Compound; System; Method; Remark; Initial-state ΔBE(O 1s) vs. the O mean in the defect-free film [eV]; Initial-state O 1s core-level binding energy shift relative to the same atom in the defect-free structure [eV]
amorphous InGaZnO4; "O atom (bonded to 1 In, 1 Ga and 2 Zn; 3.45 Å from the defect) at an O vacancy (charge 0; the missing O was bonded to 1 In, 1 Ga and 1 Zn; nearest metals In at 1.4 Å, Ga at 1.6 Å, Zn at 2.3 Å, Zn at 2.8 Å and Zn at 3.0 Å)"; r2SCAN meta-GGA; "not checked against measurements; a learned potential made the glass; with the core hole its sign may differ"; -0.04; 0.18